DFT results

We ran revTPSS on MoNbN2 (P-6m2, no. 187) and found that its density of states within about 0.2 eV of the Fermi energy is 0.416 states/eV per atom.